Simulation summary

O$_{6}$PbSc$_{2}$Ti (space group Pmn2$_{1}$) by PBE -> directionally averaged hole effective mass (harmonic mean) 1.685 m_e
AgP$_{2}$ (space group P2$_{1}$/c), +1% biaxial strain in the (001) plane by PBEsol -> directionally averaged hole effective mass (harmonic mean) 0.273 m_e, strain-induced change in total energy 1.282 meV per atom, mean biaxial stress (tension positive) 1.132 GPa